Q: What does r2SCAN + transition-state theory with r2SCAN vibrations give for a vacant Si site in osmium monosilicide (Pm-3m, cubic) (remark: this method missed its lab check on diffusion in compounds; uses lower magnetic states in which it wasn't relaxed)?
A: The log10(D_defect / cm² s⁻¹) at 300 °C is -19.3.

Task: estimate the scalar-relativistic r2SCAN result for a neutral Ag atom interacting with a neutral Os atom in vacuum (lowest-energy electronic solution found, vs. two non-interacting atoms) (remark: not checked against measurements; lacks spin-orbit coupling, which matters here).
Answer: interaction energy at a separation of 1.1 Å 161.6 eV, interaction energy at a separation of 1.2 Å 102.6 eV, interaction energy at a separation of 1.3 Å 65.67 eV, interaction energy at a separation of 1.4 Å 42.02 eV, interaction energy at a separation of 1.5 Å 26.89 eV and interaction energy at a separation of 1.6 Å 17.23 eV

Q: What does a collision-limit estimate on CCSD(T)//PBE0-D3(BJ) give for the gas-phase reaction WOCl4(NHMe2) → WOCl4 + HNMe2 (remark: not checked against measurements)?
A: The log₁₀ of the upper-bound high-pressure-limit rate coefficient in s⁻¹ at 200 °C is 6.8, the log₁₀ of the upper-bound high-pressure-limit rate coefficient in s⁻¹ at 300 °C is 8.8 and the log₁₀ of the upper-bound high-pressure-limit rate coefficient in s⁻¹ at 400 °C is 10.3.

Task: estimate the PBE0-D3(BJ) result for gaseous [Ba(OMe)2]2.
Answer: molecular dipole 8.85 D, HOMO level -5.55 eV, theoretical HOMO-LUMO separation 4.49 eV, zero-point vibrational energy 420.2 kJ mol⁻¹, standard absolute molar entropy, 298 K 630 J/(mol K) and harmonic frequency of the strongest IR band 1171 cm-1

Q: What does r2SCAN give for a complex of a Se substitutional and N in an interstitial position in diamond cubic elemental silicon (charge +1, Cs symmetry, local vibrational mode: the 3rd highest of 3, mostly of atoms other than the defect's N)?
A: The isotopic shift in harmonic frequency on replacing the defect's ¹⁴N with ¹⁵N is -1.6 cm-1 and the Δω_harm (²⁸Si→³⁰Si, one Si at 1.76 Å from defect N) is -10.1 cm-1.

Task: estimate the HSE06 result for a vacancy of C next to a vacancy of C in C (Fd-3m) (charge 0, spin 1, about C2 symmetry, nucleus: C with 4 C at 1.54 to 1.56 Å, 4.4 Å from the atom with the most spin, mean of 2 alike) (remark: the ground state is unsure; may be spin-contaminated).
Answer: isotropic ¹³C hyperfine coupling constant -8.35 MHz, axial component b of the carbon-13 hyperfine tensor (A∥ = a + 2b) -1.41 MHz, spin density integrated over the atom's Voronoi cell -0.023 electrons, net s-electron spin within the atom's projector augmented-wave sphere -0.003 electrons and p-projected spin magnetization within the atom's PAW sphere -0.015 electrons

Q: What does HSE06 ΔSCF on r2SCAN+rVV10 geometries give for a surface Hf atom (bonded to 6 O, and to N of the adsorbate; 1.9 Å below the adsorbate-free surface's top heavy atom) beside intact adsorbed NF3 on hydroxylated monoclinic HfO2(-111) surface (2.3 terminal OH/nm², 2.3 bridging OH/nm²) (surface concentration Γ = 0.76 nm⁻²) (remark: its lab check passed, but had no case like this; at best metastable, as a reacted form is lower; less sure for a transition metal in a compound)?
A: The Hf 4f7/2 CLS relative to the substrate component is 0.21 eV.

Task: estimate the r2SCAN result for an O atom (bonded to 1 In and 2 Ga; 3.15 Å from the defect) at an O vacancy holding one H (charge +1; as H on metal; the missing O was bonded to 2 Ga and 1 Zn; nearest metals Ga at 1.8 Å, Zn at 1.8 Å, Ga at 2.9 Å, Zn at 3.8 Å and Ga at 3.9 Å) in amorphous InGaZnO4 (remark: such values missed their lab check; a learned potential made the glass).
Answer: ¹⁷O C_Q 5.77 MHz and η_Q 0.45